DFT results

rev-vdW-DF2 gives Cu1 Mg1 Rh1 Sn1 (F-43m) a heat of formation of -0.32 eV/atom.
HSE06 hybrid DFT gives Au1 Pd1 Zn1 (I4mm) (biaxially strained by +0.75% in the (001) plane) a calculated energy gap of 0.00 eV.